First-principles data

compound, symmetry, case, theory, remark, result
MgGaAl, Imma, -, AM05, -, volume 18.4 Å³/atom
TiRh7, Fm-3m, -, GFN1-xTB (tight binding), -, bulk modulus 181 GPa
Ga5P3AsSb, "R3m, rhombohedral", -, GFN1-xTB (tight binding), -, volume 24.0 Å³/atom
HfTeF2, R3m, -, rev-vdW-DF2, -, formation energy -2.49 eV/atom
InCl2Br, "C2/m, monoclinic", strained +1.5% in shear between [010] and [001], HISS, -, theoretical band gap 4.88 eV
Pb3Si2, "R-3m, rhombohedral", -, DFT-PBEsol, -, lowest optical phonon at the zone centre (negative if imaginary) 16.22 cm⁻¹
Ga6As5N, P31m, -, SOGGA, -, shear modulus (Hill average) 45.76 GPa; Young's modulus (Hill average) 115.8 GPa; highest zone-centre vibration of the computed cell 539.9 cm⁻¹; energy of mixing from GaN and GaAs in the P63mc structure 75.40 meV/atom; Poisson's ratio (Hill average) 0.266; Vickers hardness (empirical estimate) 6.910 GPa
YZrAs2, "R-3m, rhombohedral", -, DFT-HSE06, -, lowest optical phonon at the zone centre (negative if imaginary) 137.2 cm⁻¹
Na3ClF2, "P-3m1, trigonal", -, PET-MAD-S 1.6 (machine-learned potential), -, bulk modulus 41 GPa
CdHg2Zn3S6, Pmm2, on the lattice of CdHg2Zn3Se6, PBE0-1/3, -, theoretical smallest direct gap 2.697 eV
Pb2HfTiO6, "Imm2, orthorhombic", -, DFT-PBEsol, -, bulk modulus 116 GPa
AgTeF6, Fm-3m, "+2.4% biaxial strain in the (111) plane, other dimensions held", HISS, -, lowest optical phonon at the zone centre (negative if imaginary) 49.63 cm⁻¹
CsRb3H4Se4, "P1, triclinic", -2% [100] uniaxial strain, DFT-PBEsol, -, "energy relative to the unstrained cell 1.129 meV/atom; uniaxial stress, positive in tension -0.648 GPa"
SrMg3S4, "P4/mmm, tetragonal", -, vdW-DF, -, volume 21.7 Å³/atom
Pb3HgSTe3, "Pm, monoclinic", -, DFT (LDA), -, hole mass (harmonic mean over directions) 0.341 m_e; highest zone-centre vibration of the computed cell 216.5 cm⁻¹
ScSbO4, "Cmmm, orthorhombic", -, AK13, -, hole mass (harmonic mean over directions) 2.115 m_e
WC-type ZrTe, -, -, DFT-PBEsol, without LO-TO splitting, highest zone-center phonon frequency 211 cm-1
CsCl-type NiMn, -, -, rSCAN, -, density of states within about 0.2 eV of the Fermi level 0.560 states/eV per atom; mean Fermi velocity 4.075 10⁵ m/s; spin polarisation near the Fermi level -42.67 %; largest spin moment on one atom 3.849 μB
Se5S3, "P1, triclinic", at 8 GPa, rVV10, -, volume 21.8 Å³/atom
ordered BaS0.8Se0.2, "C2/m, monoclinic", -, DFT-HSE06, -, formation energy -2.31 eV/atom
GaBAs2, P3m1, +2.4% biaxial strain in the (0001) plane, DFT-r2SCAN, -, strain normal to the (0001) plane -0.561 %
Sc2Se3, "P-3m1, trigonal", -, PET-MAD-S 1.6+D3(BJ) (machine-learned potential), -, volume 24.2 Å³/atom
CsRbAu2F8, "Imm2, orthorhombic", -, HISS+SOC, -, volume 18.9 Å³/atom
YScAu2O6, "P2/m, monoclinic", -, DFT-r2SCAN, doubtful, static dielectric constant 20.1
BaZnS2O8, "R-3, rhombohedral", -, r2SCAN+D4, -, volume 12.5 Å³/atom
CuPt-ordered GaAlAs2, R3m, -, DFT-r2SCAN, -, volume 22.8 Å³/atom
NbPdGa, Fmm2, -, PET-OMat-S (machine-learned potential), -, volume 15.9 Å³/atom
SrCa2SiCl2, "Immm, orthorhombic", -, PET-OMat-S (machine-learned potential), -, highest zone-centre vibration of the computed cell 288.2 cm⁻¹
In8Bi7P, "F-43m, cubic", -, DFT-r2SCAN, -, density 6.812 g/cm³; mean distance to the nearest neighbour 2.820 Å; lattice constant a 13.30 Å; mean distance from P to its 4 nearest neighbours 2.673 Å; mean distance from Bi to its 4 nearest neighbours 2.912 Å
zinc-blende BeS, F-43m, "+2% biaxial strain in the (110) plane, other dimensions held", DFT-PBEsol, without LO-TO splitting, highest zone-center phonon frequency 555 cm-1
ScYN2, "P4mm, tetragonal", -, PET-OMat-S (machine-learned potential), -, elastic constant C44 131.7 GPa; Poisson's ratio (Hill average) 0.195; longitudinal speed of sound in a polycrystal 8.136 km/s; transverse speed of sound in a polycrystal 5.007 km/s; elastic Debye temperature 695.4 K
Sr3Al2As4, "C2/c, monoclinic", -, DFT-r2SCAN, -, static dielectric constant 15.5